DFT results

Formula  Space group  System  Method  Remark  Result  measured
Mg2Zn3O5  No. 8  -  r2SCAN  doubtful  hole effective mass (harmonic mean over directions) 0.856 m₀  -
CuGaSiO4  No. 9  biaxial ε∥ = +0.5%, (001) plane  r²SCAN+D4  doubtful  hole effective mass (harmonic mean over directions) 5.781 m₀  -
PbZnSe2  No. 156  under an applied pressure of 2 GPa  LAK  -  hole effective mass (harmonic mean over directions) 0.491 m₀  -
Y4Sc3InN8  No. 10  under uniaxial strain of +2% in the [001] direction  PBEsol  -  hole effective mass (harmonic mean over directions) 0.426 m₀; strain energy 5.076 meV/atom; axial stress under uniaxial loading (tensile positive) 6.496 GPa  -
Cd3S2Se  No. 156  biaxial ε∥ = -2%, (10-10) plane  PBEsol  -  hole effective mass (harmonic mean over directions) 0.277 m₀; strain energy 5.217 meV/atom; avg. in-plane stress (+ = tension) -1.530 GPa  -
SnSiO4  P2  -2% uniaxial strain along [010]  r2SCAN  doubtful  hole effective mass (harmonic mean over directions) 6.013 m₀  -
Zn4Te3S  P-43m  -2.4% biaxial strain in the (001) plane, other dimensions held  PBE+D3(BJ)  -  hole effective mass (harmonic mean over directions) 0.219 m₀; strain energy 11.34 meV/atom; avg. in-plane stress (+ = tension) -3.260 GPa  -
Ge2SSe3  No. 5  -  PBEsol  -  hole effective mass (harmonic mean over directions) 0.446 m₀  -
GeSi4  R3m  +1% biaxial strain in the (10-10) plane  PBEsol  doubtful: the gap is so narrow that the bands may be inverted  hole effective mass (harmonic mean over directions) 0.184 m₀  -
Sr2TiSnO6  No. 25  under an applied pressure of 7.5 GPa  r²SCAN+D3(BJ)-ATM  doubtful  hole effective mass (harmonic mean over directions) 1.116 m₀  -
Al8Se5S3  No. 156  -  PBE+D3(BJ)  -  hole effective mass (harmonic mean over directions) 0.499 m₀; VRH shear modulus G 19.25 GPa; Hill-averaged Young's modulus 48.06 GPa; single-crystal elastic constant C11 99.40 GPa; single-crystal elastic constant C12 26.83 GPa  -
TiPt2S2Se4  -  atomically thin sheet, -1% uniaxial strain along the shortest lattice vector  SCAN  -  hole effective mass (harmonic mean over directions) 0.326 m₀  -
CdS  No. 186  under an applied pressure of 3 GPa  PBE  -  hole effective mass (harmonic mean over directions) 0.318 m₀  CdS (phase not stated) at ambient pressure: hole mass = 0.8 m_e (weighted average)
Ba2LaNbS6  No. 12  +1.6% (001) biaxial strain, out-of-plane dimension fixed  PBE  -  hole effective mass (harmonic mean over directions) 1.372 m₀; strain energy 4.843 meV/atom; avg. in-plane stress (+ = tension) 1.833 GPa  -
MgZrO3  No. 8  biaxial ε∥ = -1.2%, (001) plane  r2SCAN  doubtful  hole effective mass (harmonic mean over directions) 2.928 m₀  -
KScZr2O6  No. 38  -  PBE  -  hole effective mass (harmonic mean over directions) 1.869 m₀  -